Computed values

Q: What does PBEsol on r2SCAN geometries give for Ga on Ta's site in amorphous Cu50Ta50 (mean over sites) (remark: not checked against measurements; a learned potential made the glass; only 2 sites gave a value; sites were chosen for an easy hop of the host's atom)?
A: The E_b(solute–V_Ta), neighbouring pair, positive for attraction is -0.05 eV and the migration barrier into a neighboring Ta vacancy is 0.22 eV.